| Formula | Space group | System | Method | Remark | Result | measured |
|---|---|---|---|---|---|---|
| V5Si3 | I4/mcm | - | DFT (r2SCAN) | - | elongation of the equilibrium shape 1; flatness of the equilibrium shape 1.119; share of the equilibrium shape on its main form of face 28 %; mean surface energy of the equilibrium shape 2.61 J/m²; formation energy of a 5 nm particle -0.366 eV per atom; sphericity of the equilibrium shape 0.98 | - |
| Ag$_{2}$HgGeSe$_{3}$S | Cm | Co substitutional on Ag (CoAg) | the study of a defect (r²SCAN+rVV10, against HSE06's band edges) | - | defect's formation energy in mid-gap, under the growth that favours it 0.36 eV | - |
| Zr$_{3}$Rh | I$\bar{4}$2m | - | DFT (r2SCAN) | - | bulk modulus 116 GPa | - |
| CaCu5-type YFe$_{5}$ | - | - | DFT (r2SCAN) | - | bulk modulus 119 GPa | - |
| Mg$_{2}$Zn$_{7}$ | R$\bar{3}$m | (01$\bar{1}$2) face | DFT (r2SCAN) | perhaps lowered by a distortion | surface energy 0.9 J/m2 | - |
| cubic InAs | F$\bar{4}$3m | - | hybrid DFT (HSE06) | - | theoretical least direct gap 0.43 eV | band gap 0.36 eV (zinc blende) |
| CsGaS3 | P21/c | gap: HSE06 | the Bethe-Salpeter equation (on r²SCAN's bands, from HSE06's gap) | - | photon energy of the first bright exciton (counted from HSE06's gap) 2.86 eV | - |
| Co$_{2}$GaSn | Fm$\bar{3}$m | (3 3 1) face | DFT (r2SCAN) | - | work function 4.5 eV | - |
| OsGa$_{3}$ | P4$_{2}$/mnm | - | hybrid DFT (HSE06) | - | theoretical least direct gap 1.47 eV | - |
| InSbTe$_{4}$ | Cmc2$_{1}$ | - | r²SCAN+rVV10 | - | formation energy -0.1 eV/atom | - |
| CaAg$_{2}$Bi$_{2}$ | Cmcm | (0 1 0) face | DFT (r2SCAN) | on the Ca side of (010), N next to Ca, H to Ag and Ca | energy of NH3's fragments side by side in r2SCAN 0.31 eV | - |
| Dy$_{2}$CuGe$_{4}$O$_{12}$ | P$\bar{1}$ | - | DFT (r2SCAN) | 4f levels left out | theoretical band gap 1.9 eV | - |